First-principles data

We ran r2SCAN on F diffusion along the (20-21)[1-210] symmetric tilt grain boundary in hcp Ru (remark: this method missed its lab check) and found that its segregation energy from the Ru lattice interior, most stable bulk site as reference (negative = stable segregation) is -1.66 eV.
We ran r2SCAN on C diffusion along the coincidence interface of Ru(0001) with N-terminated WC-type TaN(0001) (matched at 16:13 surface cells, rotated by 13.9°, TaN strained by 2.2% and 2.2%) (remark: this method missed its lab check; an idealized interface) and found that its segregation energy from the Ru lattice interior, most stable bulk site as reference (negative = stable segregation) is -0.62 eV.
When C diffusion along the coincidence interface of Ru(0001) with Ti-terminated TiN(111) (matched at 16:13 surface cells, rotated by 13.9°, TiN strained by 0.3% and 0.3%) is calculated with PBEsol (remark: the same calculation in r2SCAN missed its lab check; an idealized interface), the segregation energy from the Ru lattice interior, most stable bulk site as reference (negative = stable segregation) is -1.97 eV.